Computed values

Crystal  Space group  Functional  Volume [Å^3/atom]
MoTaSi  P-62m  r2SCAN meta-GGA  15.2